First-principles data

compound & symmetry & method & cell volume per atom [A^3/atom] \\
\hline
Mg2ThTe4 & I422 & r²SCAN+rVV10 & 30.4 \\
CoSc2CrO6 & R3 & GGA-PBE & 10.4 \\